DFT results

At the RPBE level, Si diffusion along the Σ19 (331)[1-10] symmetric tilt grain boundary in fcc Al (remark: the same calculation in r2SCAN missed its lab check) shows an energy of the segregated solute minus that at its most stable site in bulk Al of -0.25 eV.